DFT results

oxygen interstitial in low-density a-InGaZnO4 with a density of 4.75 g cm⁻³, at a site where it rests at charge 0 as a peroxide ion, with O bonded to Ga at 1.90 Å, In at 2.28 Å, and O bonded to Zn at 2.15 Å, In at 2.25 Å, In at 2.26 Å
functional: r²SCAN
remark: a learned potential made the glass; not checked against measurements, and a related check on crystals missed; a single hole may be bound too weakly; one site in one model; includes a lasting rearrangement of the glass
effective Hubbard correlation energy U of the defect: -0.33 eV